First-principles data

Calculations on C7H5NdO7S [P-1] with hybrid DFT (HSE06) (remark: 4f levels left out) yield a theoretical least direct gap of 4.41 eV.